Relaxed structures from a DFT study of interstitial O at the threading screw (c-type) dislocation in GaN (P63mc)

They can include metastable forms and reference structures, such as a clean host or a free molecule. Learned potentials proposed many of the starting structures, and made any amorphous part.

The defect in the dipole's cell (Ga336N336O, charge -2), relaxed in r2SCAN:
673
Lattice="17.5781 -19.2567 2.5678 20.6375 19.2567 -2.5087 0 0 10.3674" pbc="T T T"
N 15.404 13.278 -1.414
N 16.976 10.526 -1.346
N 23.317 10.562 -1.295
N 24.901 13.327 -1.284
N 20.144 10.55 -1.242
N 18.557 13.31 -1.198
N 21.729 13.323 -1.16
N 20.135 16.083 -0.956
N 23.303 16.092 -0.989
Ga 13.751 8.702 -0.923
Ga 26.529 8.712 -0.869
Ga 15.354 11.446 -0.812
Ga 15.345 5.952 -0.658
Ga 24.932 5.972 -0.658
Ga 16.945 8.7 -0.686
Ga 23.334 8.723 -0.656
Ga 24.929 11.471 -0.721
Ga 20.14 8.715 -0.594
Ga 18.539 11.459 -0.624
Ga 21.734 11.469 -0.594
Ga 16.938 14.214 -0.592
Ga 18.544 5.962 -0.506
Ga 21.739 5.971 -0.503
Ga 20.13 14.214 -0.467
Ga 23.324 14.22 -0.506
Ga 16.95 3.215 -0.323
Ga 20.143 3.223 -0.273
Ga 23.333 3.225 -0.335
Ga 18.532 16.965 -0.261
N 4.255 3.241 -0.248
Ga 21.713 16.966 -0.228
Ga 12.193 0.465 0.026
Ga 15.376 0.47 -0.003
Ga 18.555 0.471 0.007
Ga 21.721 0.476 0.012
Ga 24.877 0.474 -0.001
N 32.818 3.287 0.046
N 7.497 3.23 0.061
N 9.263 0.391 0.238
Ga 2.637 2.29 0.234
Ga 17 -2.282 0.327
Ga 23.376 -2.267 0.367
Ga 5.83 2.287 0.357
Ga 34.443 2.289 0.393
Ga 13.82 -2.281 0.489
N 9.052 5.948 0.502
N 31.221 5.994 0.515
Ga 26.567 -2.253 0.581
N 10.618 8.7 0.69
Ga 24.972 -5.025 0.769
N 8.948 -3.146 0.786
N 10.737 3.216 0.81
N 29.461 3.338 0.772
N 29.654 8.751 0.761
N 7.432 -5.927 0.932
Ga 12.24 -5.023 0.919
Ga 10.633 -2.243 0.947
Ga 9.05 2.386 0.876
Ga 31.219 2.623 0.943
Ga 7.395 5.033 0.875
Ga 32.893 5.086 0.875
N 12.219 5.945 0.971
N 28.015 6.038 0.955
N 13.791 8.696 1.033
Ga 26.567 -7.782 1.069
N 31.456 -3.217 1.1
Ga 8.986 7.78 1.147
N 26.47 8.761 1.087
N 15.395 11.431 1.141
Ga 10.648 -7.774 1.158
Ga 28.159 -4.987 1.159
N 24.895 11.509 1.234
N 5.819 -3.166 1.323
N 15.367 5.922 1.299
N 24.865 6.001 1.294
N 16.964 8.685 1.268
N 23.3 8.741 1.297
N 18.554 11.465 1.33
Ga 29.741 -7.785 1.431
Ga 9.062 -4.986 1.375
N 13.793 3.14 1.441
N 26.407 3.287 1.361
Ga 10.582 5.027 1.391
Ga 29.642 5.113 1.376
N 18.545 5.936 1.449
N 20.134 8.711 1.359
N 21.722 11.488 1.36
N 16.98 14.224 1.362
N 23.31 14.257 1.449
Ga 7.479 -7.776 1.514
N 34.55 -3.171 1.496
Ga 29.888 -2.168 1.546
N 21.716 5.957 1.451
Ga 12.163 7.79 1.532
N 20.141 14.24 1.487
N 27.612 0.575 1.596
N 16.96 3.169 1.634
N 23.295 3.197 1.618
Ga 28.097 7.84 1.575
Ga 13.753 10.542 1.633
Ga 31.348 -5.049 1.654
N 7.167 -0.374 1.668
N 20.132 3.185 1.682
Ga 26.516 10.58 1.733
N 18.556 17 1.694
N 21.721 17.005 1.727
Ga 5.878 -5.034 1.794
N 1.058 -0.408 1.849
N 4.179 -0.391 1.809
N 33.075 -0.333 1.798
Ga 26.493 5.108 1.845
Ga 15.345 7.786 1.836
Ga 15.369 13.255 1.819
Ga 7.4 -2.254 1.896
N 36.147 -0.404 1.9
N 24.791 0.412 1.946
Ga 28.017 2.316 1.88
Ga 13.749 5.031 1.869
Ga 24.916 7.833 1.866
Ga 16.951 10.527 1.885
Ga 23.328 10.569 1.936
Ga 24.926 13.323 1.946
N 30.156 -0.389 2.025
N 12.242 0.293 1.982
N 15.396 0.399 1.952
N 18.551 0.422 1.962
N 21.694 0.428 1.966
Ga 18.544 7.792 1.998
Ga 21.734 7.808 2.008
Ga 20.138 10.549 1.988
Ga 18.541 13.291 2.029
Ga 32.929 -2.248 2.104
Ga 12.226 2.223 2.058
Ga 16.947 5.045 2.099
Ga 23.329 5.063 2.091
Ga 21.731 13.307 2.07
Ga 4.254 -2.281 2.192
N 2.634 2.354 2.19
Ga 20.141 5.053 2.166
Ga 23.323 16.059 2.239
N 15.405 -16.017 2.315
N 18.62 -16.018 2.254
N 17.001 -2.335 2.282
N 20.181 -2.33 2.26
N 23.366 -2.338 2.327
Ga 8.807 0.345 2.312
Ga 15.375 2.292 2.321
Ga 24.925 2.308 2.259
N 5.812 2.38 2.306
Ga 20.126 16.046 2.272
N 13.829 -2.357 2.441
Ga 18.555 2.302 2.399
Ga 21.738 2.308 2.394
N 34.483 2.382 2.352
N 17.011 -13.281 2.512
N 20.218 -13.283 2.515
N 18.602 -5.072 2.487
N 21.794 -5.075 2.528
N 18.611 -10.546 2.613
N 17.01 -7.808 2.638
N 20.207 -7.811 2.618
N 15.412 -5.077 2.592
N 26.586 -2.351 2.555
Ga 2.62 0.464 2.591
Ga 5.725 0.474 2.589
N 13.814 -13.255 2.669
N 23.427 -13.292 2.693
N 15.412 -10.538 2.696
N 21.814 -10.55 2.686
N 24.986 -5.07 2.723
Ga 16.986 -0.451 2.704
Ga 20.142 -0.447 2.704
Ga 23.281 -0.442 2.724
Ga 26.456 -0.4 2.683
Ga 34.586 0.473 2.671
Ga 37.699 0.461 2.663
Ga 31.566 0.567 2.685
Ga 17.018 -16.968 2.803
N 13.812 -7.809 2.808
N 23.404 -7.812 2.751
Ga 13.836 -0.456 2.759
N 8.966 2.271 2.832
N 31.293 2.497 2.81
N 7.424 5.06 2.828
N 32.874 5.137 2.829
N 25.012 -10.561 2.913
N 12.202 -10.524 2.931
N 12.229 -5.086 2.872
N 10.677 -2.418 2.907
N 26.591 -7.82 3.023
Ga 18.603 -3.202 2.98
Ga 21.78 -3.199 3.008
Ga 4.21 3.214 2.979
Ga 15.423 -14.218 3.137
Ga 18.611 -14.218 3.065
N 10.61 -7.762 3.115
N 28.172 -5.1 3.111
Ga 15.436 -3.208 3.073
Ga 10.715 -0.533 3.114
N 9.031 7.764 3.105
Ga 21.795 -14.22 3.15
Ga 17.019 -11.466 3.247
Ga 20.202 -11.465 3.245
Ga 17.023 -5.958 3.21
Ga 20.199 -5.954 3.183
Ga 24.968 -3.172 3.159
Ga 18.611 -8.711 3.263
Ga 21.793 -8.709 3.323
Ga 23.378 -5.948 3.304
N 9.01 -4.986 3.336
Ga 7.381 3.181 3.275
Ga 32.95 3.268 3.29
N 29.634 5.084 3.328
Ga 23.383 -11.469 3.403
Ga 13.836 -11.448 3.406
Ga 15.432 -8.711 3.354
N 29.783 -7.803 3.388
Ga 13.85 -5.97 3.395
Ga 12.299 -3.237 3.373
N 10.628 4.971 3.353
Ga 24.968 -8.718 3.532
N 7.432 -7.744 3.472
N 29.853 -2.591 3.468
N 12.204 7.751 3.49
N 28.066 7.816 3.534
Ga 12.238 -8.698 3.587
Ga 26.538 -5.965 3.583
N 31.425 -5.109 3.601
Ga 28.125 -3.251 3.648
N 13.791 10.525 3.59
Ga 10.647 -11.452 3.71
Ga 10.654 -5.93 3.74
Ga 8.981 5.928 3.727
Ga 31.294 5.962 3.742
N 26.486 10.575 3.689
N 5.846 -4.976 3.752
N 27.977 2.296 3.838
N 13.795 4.987 3.827
N 26.462 5.073 3.806
N 15.377 7.763 3.792
N 24.893 7.817 3.822
N 16.971 10.53 3.838
N 15.387 13.289 3.771
Ga 9.062 -8.686 3.922
Ga 28.148 -8.71 3.857
N 7.431 -2.169 3.856
Ga 29.75 -0.676 3.868
Ga 29.641 3.232 3.906
Ga 10.573 8.702 3.917
N 20.142 10.551 3.942
N 23.313 10.569 3.891
N 24.897 13.333 3.901
Ga 29.739 -5.954 4.001
Ga 9.079 -3.163 3.991
N 32.986 -2.256 4.048
N 12.241 2.179 4.003
Ga 10.566 3.142 4.004
N 23.304 5.044 4.047
N 18.554 7.779 3.951
N 21.725 7.797 3.962
Ga 29.703 8.726 3.99
N 18.555 13.306 3.984
N 21.725 13.326 4.024
N 4.259 -2.23 4.148
N 16.965 5.013 4.054
N 20.138 5.028 4.121
Ga 7.477 -5.927 4.16
N 24.875 2.286 4.224
Ga 12.155 5.936 4.199
Ga 28.111 5.981 4.207
N 20.124 16.084 4.228
N 23.297 16.095 4.196
Ga 31.375 -3.302 4.336
N 15.378 2.249 4.275
Ga 13.75 8.702 4.261
Ga 26.521 8.732 4.32
N 18.552 2.267 4.354
N 21.721 2.275 4.351
Ga 15.347 11.451 4.371
Ga 5.897 -3.175 4.548
N 2.661 0.505 4.544
N 5.856 0.537 4.521
Ga 15.345 5.952 4.526
Ga 24.922 5.991 4.529
Ga 16.943 8.702 4.498
Ga 23.328 8.73 4.53
Ga 24.925 11.478 4.464
N 34.547 0.502 4.622
N 37.703 0.5 4.617
Ga 26.509 3.255 4.581
Ga 20.137 8.716 4.59
Ga 18.538 11.458 4.56
Ga 21.73 11.472 4.591
Ga 16.937 14.202 4.589
Ga 34.515 -3.221 4.709
N 13.769 -0.506 4.715
N 16.964 -0.489 4.659
N 20.138 -0.484 4.658
N 23.287 -0.487 4.678
N 26.389 -0.487 4.662
N 31.365 0.469 4.679
Ga 13.742 3.204 4.664
Ga 18.543 5.963 4.678
Ga 21.736 5.975 4.68
Ga 20.126 14.214 4.718
Ga 23.321 14.223 4.679
N 17.031 -16.906 4.76
Ga 28.044 0.479 4.818
Ga 23.333 3.235 4.841
N 18.586 -3.227 4.935
Ga 7.509 -0.404 4.909
N 4.259 3.243 4.936
Ga 16.952 3.216 4.861
Ga 20.145 3.223 4.91
Ga 18.515 16.956 4.926
N 18.615 -14.167 5.02
N 15.384 -3.229 5.029
N 21.784 -3.229 4.965
Ga 32.925 -0.493 5.04
Ga 4.265 -0.449 5.044
Ga 21.704 16.966 4.957
N 15.422 -14.156 5.092
N 21.807 -14.166 5.104
N 20.201 -5.966 5.137
N 24.989 -3.23 5.121
Ga 1.071 -0.46 5.083
Ga 36.109 -0.471 5.137
N 10.464 -0.403 5.094
Ga 24.879 0.508 5.149
N 17.012 -11.431 5.201
N 20.21 -11.436 5.198
N 18.607 -8.7 5.216
N 16.999 -5.962 5.164
Ga 12.194 0.466 5.211
Ga 15.378 0.471 5.182
Ga 18.558 0.473 5.193
Ga 21.728 0.482 5.201
N 7.499 3.231 5.245
N 32.887 3.262 5.219
N 15.406 -8.692 5.307
N 21.809 -8.707 5.277
N 23.405 -5.971 5.26
N 12.163 -3.202 5.337
N 23.409 -11.452 5.357
N 13.815 -11.414 5.36
N 13.793 -5.957 5.351
N 9.263 0.391 5.424
Ga 2.643 2.29 5.419
Ga 15.447 -16.038 5.539
Ga 18.617 -16.043 5.483
N 12.2 -8.689 5.544
N 25.007 -8.727 5.488
N 26.6 -5.977 5.544
Ga 17.001 -2.281 5.512
Ga 20.186 -2.278 5.488
Ga 5.833 2.287 5.541
N 28.208 -3.212 5.619
Ga 23.371 -2.265 5.555
Ga 34.494 2.27 5.578
Ga 17.024 -13.29 5.742
Ga 20.201 -13.291 5.745
N 10.612 -11.441 5.667
N 10.589 -5.928 5.7
Ga 18.607 -5.031 5.718
Ga 13.821 -2.28 5.673
Ga 26.547 -2.236 5.746
N 9.053 5.948 5.686
N 31.247 5.967 5.7
Ga 18.612 -10.538 5.844
N 28.195 -8.732 5.815
Ga 20.203 -7.784 5.849
Ga 15.423 -5.034 5.823
Ga 21.792 -5.028 5.759
Ga 31.318 2.233 5.783
N 29.627 3.203 5.85
Ga 13.853 -13.269 5.906
Ga 23.379 -13.301 5.92
Ga 15.432 -10.532 5.929
Ga 21.794 -10.541 5.916
N 9.02 -8.688 5.878
Ga 17.02 -7.784 5.87
N 10.619 8.697 5.873
N 29.662 8.731 5.946
Ga 13.833 -7.785 6.039
Ga 23.387 -7.785 5.98
N 29.787 -5.961 5.962
Ga 24.972 -5.015 5.952
N 8.947 -3.142 5.97
N 10.738 3.215 5.995
Ga 24.977 -10.555 6.142
N 7.43 -5.92 6.117
Ga 12.241 -5.019 6.104
Ga 10.633 -2.241 6.131
Ga 9.052 2.386 6.06
Ga 7.396 5.033 6.059
Ga 32.892 5.028 6.072
Ga 12.24 -10.534 6.16
N 12.221 5.943 6.155
N 28.088 5.954 6.163
N 13.794 8.692 6.216
Ga 10.649 -7.766 6.343
Ga 26.561 -7.788 6.252
Ga 28.131 -5.013 6.341
N 31.397 -3.188 6.269
Ga 8.986 7.78 6.331
N 26.493 8.728 6.275
N 15.397 11.43 6.323
N 24.903 11.496 6.419
N 5.816 -3.162 6.507
N 26.505 3.165 6.538
N 15.371 5.92 6.483
N 24.908 5.953 6.483
N 16.967 8.683 6.452
N 20.141 8.705 6.544
N 23.317 8.721 6.484
N 18.558 11.461 6.514
N 21.729 11.481 6.544
N 16.985 14.219 6.544
Ga 29.738 -7.785 6.612
Ga 9.062 -4.982 6.559
Ga 29.7 -2.267 6.607
N 13.797 3.138 6.625
Ga 10.583 5.026 6.575
Ga 29.732 4.975 6.557
N 18.552 5.932 6.633
N 21.732 5.946 6.635
N 23.313 14.253 6.633
Ga 7.477 -7.768 6.699
N 34.539 -3.189 6.667
Ga 12.164 7.789 6.716
N 20.143 14.239 6.672
Ga 31.325 -5.037 6.833
N 28.227 0.335 6.805
N 16.967 3.167 6.818
N 23.334 3.179 6.801
Ga 28.122 7.787 6.76
Ga 13.757 10.537 6.819
N 7.165 -0.371 6.853
N 20.149 3.179 6.866
Ga 26.525 10.559 6.917
N 18.553 17.001 6.881
N 21.72 17.005 6.911
Ga 5.876 -5.03 6.978
N 1.037 -0.408 7.037
N 4.172 -0.39 6.994
N 32.942 -0.43 6.994
Ga 28.154 2.27 7.034
Ga 26.54 5.034 7.026
Ga 15.348 7.784 7.02
Ga 15.373 13.252 7.003
Ga 7.398 -2.252 7.081
N 36.091 -0.413 7.092
N 15.405 0.397 7.137
N 18.576 0.42 7.148
N 24.957 0.405 7.11
Ga 13.752 5.03 7.053
Ga 24.935 7.802 7.05
Ga 16.953 10.525 7.069
Ga 23.335 10.557 7.12
Ga 24.93 13.316 7.129
N 29.493 -0.359 7.161
N 12.246 0.292 7.166
N 21.758 0.424 7.154
Ga 12.229 2.222 7.243
Ga 18.548 7.789 7.182
Ga 21.742 7.8 7.193
Ga 20.142 10.545 7.173
Ga 18.544 13.287 7.215
Ga 32.911 -2.323 7.287
Ga 16.951 5.043 7.283
Ga 23.346 5.049 7.279
Ga 21.734 13.303 7.253
N 18.631 -16.015 7.437
Ga 4.25 -2.279 7.377
N 20.196 -2.328 7.443
N 2.629 2.353 7.375
Ga 20.15 5.049 7.351
Ga 23.323 16.057 7.422
N 15.434 -16.012 7.494
N 17.007 -2.335 7.466
N 23.399 -2.332 7.512
Ga 8.806 0.346 7.498
Ga 15.38 2.291 7.505
Ga 24.957 2.298 7.473
N 34.473 2.344 7.533
N 5.81 2.38 7.49
Ga 20.126 16.048 7.456
N 13.831 -2.358 7.624
Ga 31.326 0.422 7.645
Ga 18.565 2.301 7.584
Ga 21.758 2.306 7.582
N 17.016 -13.279 7.696
N 20.22 -13.281 7.699
N 18.606 -5.07 7.671
N 21.801 -5.068 7.713
N 26.636 -2.386 7.717
N 18.612 -10.544 7.797
N 17.01 -7.807 7.822
N 20.209 -7.807 7.803
N 15.414 -5.077 7.776
Ga 34.486 0.439 7.842
Ga 2.607 0.463 7.775
Ga 5.72 0.475 7.773
Ga 37.663 0.455 7.844
N 31.302 2.308 7.757
N 13.814 -13.27 7.861
N 23.428 -13.291 7.877
N 15.411 -10.541 7.882
N 21.816 -10.548 7.87
N 23.407 -7.809 7.934
N 24.997 -5.066 7.907
Ga 13.842 -0.457 7.943
Ga 17 -0.451 7.888
Ga 26.567 -0.457 7.892
Ga 20.177 -0.445 7.886
Ga 23.371 -0.436 7.907
Ga 17.035 -16.969 7.988
N 13.812 -7.811 7.993
N 8.966 2.271 8.016
N 7.424 5.06 8.012
N 32.855 5.059 8.024
N 25.013 -10.56 8.097
N 12.204 -10.532 8.116
N 12.23 -5.088 8.056
N 10.678 -2.42 8.09
Ga 18.615 -14.217 8.25
N 26.593 -7.821 8.208
Ga 18.612 -3.199 8.164
Ga 21.8 -3.189 8.193
Ga 4.207 3.213 8.163
Ga 15.43 -14.22 8.323
Ga 21.797 -14.219 8.335
N 10.61 -7.768 8.3
N 28.183 -5.118 8.299
Ga 15.44 -3.208 8.257
Ga 10.716 -0.533 8.297
N 9.031 7.765 8.289
Ga 17.02 -11.466 8.432
Ga 20.204 -11.463 8.429
Ga 18.613 -8.709 8.447
Ga 17.025 -5.957 8.394
Ga 20.205 -5.95 8.367
Ga 25.001 -3.168 8.358
Ga 32.849 3.155 8.422
Ga 15.431 -8.714 8.538
Ga 21.795 -8.706 8.507
Ga 23.385 -5.944 8.487
N 9.011 -4.99 8.52
N 29.899 -2.605 8.545
Ga 7.379 3.181 8.458
N 29.658 4.931 8.523
N 10.627 4.972 8.537
Ga 13.834 -11.461 8.591
Ga 23.383 -11.469 8.587
N 29.787 -7.813 8.569
Ga 13.851 -5.972 8.579
Ga 12.3 -3.239 8.557
Ga 24.969 -8.717 8.717
N 7.436 -7.754 8.656
N 12.205 7.751 8.674
N 28.078 7.774 8.714
Ga 12.238 -8.706 8.772
Ga 26.541 -5.969 8.775
N 31.425 -5.11 8.782
N 13.794 10.524 8.775
Ga 10.653 -11.478 8.895
Ga 10.654 -5.935 8.924
N 5.848 -4.98 8.936
Ga 28.162 -3.286 8.857
Ga 8.98 5.928 8.911
Ga 31.274 5.908 8.92
N 26.493 10.559 8.871
Ga 28.149 -8.714 9.041
N 7.431 -2.171 9.04
N 27.952 2.188 8.99
N 13.795 4.987 9.01
N 26.466 5.024 8.976
N 15.378 7.762 8.976
N 24.899 7.8 9.003
Ga 9.064 -8.701 9.106
N 18.557 7.777 9.135
N 21.728 7.793 9.146
Ga 10.574 8.703 9.101
Ga 29.749 -5.973 9.192
Ga 9.079 -3.166 9.174
N 32.996 -2.282 9.238
Ga 29.57 -0.845 9.156
N 12.239 2.179 9.187
Ga 29.667 3.016 9.18
Ga 10.565 3.141 9.187
N 16.965 5.013 9.237
N 23.307 5.033 9.231
Ga 29.702 8.706 9.172
Ga 7.478 -5.934 9.343
N 4.26 -2.232 9.332
N 20.138 5.027 9.304
N 24.87 2.258 9.422
Ga 12.155 5.936 9.382
Ga 28.125 5.92 9.367
Ga 31.381 -3.311 9.534
N 15.377 2.249 9.459
N 18.55 2.266 9.538
N 21.717 2.273 9.534
N 31.259 0.088 9.568
Ga 5.897 -3.178 9.732
N 2.655 0.505 9.726
N 5.854 0.537 9.705
N 26.302 -0.594 9.797
N 16.96 -0.491 9.841
N 20.131 -0.487 9.836
N 23.272 -0.493 9.849
N 34.504 0.512 9.789
N 37.687 0.501 9.796
Ga 13.741 3.204 9.848
Ga 26.523 3.214 9.784
N 17.022 -16.912 9.944
Ga 34.522 -3.232 9.907
N 13.768 -0.507 9.898
N 18.585 -3.229 10.118
N 21.785 -3.232 10.148
Ga 7.508 -0.404 10.091
N 18.611 -14.171 10.204
N 15.383 -3.232 10.213
Ga 32.928 -0.516 10.229
Ga 4.262 -0.449 10.227
Ga 27.95 0.395 10.182
O 30.653 1.262 10.15
N 15.415 -14.177 10.278
N 21.805 -14.166 10.288
N 16.998 -5.966 10.348
N 20.201 -5.968 10.32
N 24.994 -3.247 10.317
Ga 1.062 -0.458 10.263
Ga 36.088 -0.458 10.313
N 10.463 -0.404 10.276
N 17.008 -11.439 10.385
N 20.208 -11.438 10.381
N 18.605 -8.703 10.399
N 23.404 -5.977 10.443
N 23.409 -11.451 10.541
N 13.805 -11.441 10.544
N 15.402 -8.702 10.492
N 21.808 -8.709 10.461
N 13.791 -5.963 10.535
N 12.163 -3.205 10.521
Ga 15.423 -16.061 10.724
Ga 18.608 -16.048 10.666
N 12.197 -8.704 10.729
N 25.011 -8.724 10.673
N 26.614 -5.968 10.733
Ga 20.186 -2.279 10.671
N 28.271 -3.174 10.821
Ga 17.015 -13.3 10.925
Ga 20.197 -13.294 10.928
N 10.607 -11.48 10.852
N 10.589 -5.935 10.883
Ga 18.606 -5.034 10.901
Ga 21.792 -5.03 10.941
Ga 18.607 -10.543 11.027
N 28.198 -8.732 10.999
Ga 20.201 -7.787 11.032
Ga 15.421 -5.037 11.006
Ga 13.83 -13.308 11.08
Ga 23.379 -13.301 11.104
Ga 15.422 -10.546 11.11
Ga 21.792 -10.543 11.099
N 9.021 -8.704 11.062
Ga 17.016 -7.789 11.052
N 29.8 -5.962 11.149
Ga 13.829 -7.793 11.222
Ga 23.386 -7.788 11.164
Ga 12.232 -10.555 11.341
Ga 24.978 -10.553 11.326
